Formula & System & Method & Remark & Result \\
\hline
the reaction CH3CH(CH)NC(CH3)NCH(CH2)CH3* + O* → CH3CH(CH)NC(CH3)NCH(CH)CH3* + OH* on Co(0001) & - & optB88-vdW//rev-vdW-DF2 & not checked against measurements & Δ$_r$E for separately adsorbed species 0.12 eV \\
Ge(100)-(2×1), with one Br on each dimer atom & etch step (*Ge)2GeBr2 + HF(g) → (*Ge)GeBr2F + *GeH (HF breaking the Ge-Ge back bond; once the site has reacted with 1 Br2), 1.28 nm² cell & HSE06-D3(BJ)//r²SCAN+rVV10 & not checked against measurements; a ligand bridges two atoms, which the equation doesn't show; includes the strain of a crowded layer; other bonds change too & reaction energy ΔE$_r$ (product relative to isolated reactants) 0.48 eV \\